Formula, Symmetry, System, Theory, Theoretical E_gap [eV]
rhombohedral AgLuSSe, R-3m, under biaxial strain of +3% in the (11-20) plane, rev-vdW-DF2, 1.18
tetragonal LiNaRb2S2, P-4m2, -, HSE06, 3.77
rhombohedral Te3Se5O18, R3, -, HSE06+D3(BJ), 2.82
BaPtBiO6, P312, "+1% uniaxial strain along [11-20], other dimensions held", v2-sregTM, 0.00